Simulation summary

VP4 in C2/m was studied in r2SCAN+rVV10 (remark: doubtful: it includes the strain energy of another functional's geometry), where its ΔH_f equals -0.40 eV per atom.
Within vdW-DF-cx, TaO2 in I41/a (remark: doubtful: it includes the strain energy of another functional's geometry) is found to have a ΔH_f of -2.81 eV per atom.
Within MACE-MPA-0 (machine-learned potential), BaLaAu4 in P6/mmm is found to have a ΔH_f of -0.79 eV per atom.
Within SevenNet-l3i5 (machine-learned potential), CuGePS in R3m is found to have a ΔH_f of -0.24 eV per atom.
NaAgCdSe2 in P3m1 was studied in vdW-DF-cx (remark: doubtful: it includes the strain energy of another functional's geometry), where its ΔH_f equals -0.61 eV per atom.
ZnCd2MgTe3S in Cm was studied in LDA (remark: doubtful: it includes the strain energy of another functional's geometry), where its ΔH_f equals -0.55 eV per atom.
Within r2SCAN+D3(BJ)-ATM, Ti2GeO6 in P42/mnm is found to have a ΔH_f of -2.82 eV per atom.
Within GGA-PBEsol, PbLi2Na2Sb2 in R-3m is found to have a ΔH_f of -0.42 eV per atom.
Within PET-MAD-S 1.6 (machine-learned potential), TaNb2W8 in C2/m is found to have a ΔH_f of -0.04 eV per atom.
Within HSE, Zn2SrK2S4 in C2/m is found to have a ΔH_f of -1.38 eV per atom.
Within SG4, ZrHfCN in P3m1 (remark: doubtful: it includes the strain energy of another functional's geometry) is found to have a ΔH_f of -1.46 eV per atom.
Within HSE, TaRh2Al in P4/mmm (remark: doubtful: it includes the strain energy of another functional's geometry) is found to have a ΔH_f of -1.01 eV per atom.